Task: estimate the HSE06 result for the (110) surface of AcBr2I (space group Cmcm) (8.9 Å film).
Answer: calculated smallest direct gap 3.947 eV

Task: estimate the HSE06 result for the (101) scheelite LuLiF4 surface (thickness t = 9.2 Å).
Answer: calculated smallest direct gap 8.459 eV
Experimentally, bulk LuLiF4 (scheelite, I41/a) has a band gap of 10.4 eV (single crystal).

Task: estimate the r²SCAN result for the (10-10) TlRbI2 surface (space group R-3m, No. 166) (thickness t = 5.8 Å) (remark: doubtful: a label or description may not fit the structure that was computed).
Answer: calculated smallest direct gap 3.312 eV

Task: estimate the HSE06 result for the (110) HfCu2S3 surface (space group C2/m, No. 12) (thickness t = 7.2 Å).
Answer: calculated smallest direct gap 2.096 eV